DFT-PBEsol run on CsCl-type FeRh (110) surface, 10.6 Å thick finished: work function = 4.89 eV